Calculated properties

MACE-MPA-0 (machine-learned potential) gives Zr on the Y site (ZrY) in cubic Zn4PdY (space group F-43m) (1 in 4) a substitution energy of 0.68 eV. HSE06 gives a neutral I vacancy in CsCaI3 (space group R-3c) (30-atom cell, from the pure elements) an E_form of 3.71 eV. LDA gives Si substituting for In in Y4InSnC2 (space group P-6m2) (1 in 4) a DOS within ~0.4 eV of EF of 0.508 states/eV per atom. LDA predicts that a (001) slab of orthorhombic CdPb4S5 (space group Immm) (10.3 Å film) has a WF of 4.44 eV. r2SCAN gives monoclinic ordered ZnSe0.2Te0.8 (space group Cm) a mean atomic volume of 27.3 Å3/atom. SevenNet-l3i5 (machine-learned potential) predicts that Ga on the Rh site (GaRh) in cubic Rh3Cr (space group Pm-3m) (1 in 24) has a substitution energy of -0.80 eV. PBEsol predicts that a neutral Fe-on-Pt antisite defect (FePt) in monoclinic Ni2PtFe3Mn2 (space group Pm) (32-atom cell) (remark: doubtful: the cells may be in different spin or electronic states, so their differences needn't come from the stated change) has a DOS within ~0.4 eV of EF of 1.117 states/eV per atom and a spin polarisation in the vicinity of the Fermi level of -13.20 %. LDA gives tetragonal AgCrTi2 (space group P4/mmm) (remark: doubtful: it includes the strain energy of another functional's geometry) a ΔEf of -0.03 eV/atom.